Computed values

Formula & Case & Theory & Remark & Harmonic wavenumber [cm-1] & Anharmonic wavenumber (Morse estimate) [cm-1] & Harmonic wavenumber with D in place of H [cm-1] \\
\hline
low-cristobalite SiO2(101) (single-silanol coverage: 4.9 nm⁻²) & band of the O-H stretch of OH bonded to Hf and Si (one mode per cell) at the reacting site after the step O-H* + Hf(OEt)4 → O-Hf(OEt)3* + EtOH, 1.6 nm² cell & r2SCAN+rVV10 & such values missed their lab check in r2SCAN+rVV10; the product may have lower forms & 3681 & 3486 & 2680 \\